First-principles data

## PdPt5Ag2 (Immm), -0.8% uniaxial strain along [001]
r²SCAN results
longest Ag–X distance (X = first-shell neighbor): 2.813 Å
average strain perpendicular to the loading direction: 0.305 %

## orthorhombic AgLiAu<sub>6</sub> (Cmmm), -0.75% uniaxial strain parallel to [010]
r²SCAN results
longest Ag–X distance (X = first-shell neighbor): 2.901 Å
average strain perpendicular to the loading direction: 0.334 %